| crystal | symmetry | method | highest principal index of refraction | average Pb BEC [e] |
|---|---|---|---|---|
| Pb$_2$PoSe | R$\bar{3}$m, rhombohedral | derived from perturbation theory for the dielectric response (r2SCAN) | 5.00 | 5.64 |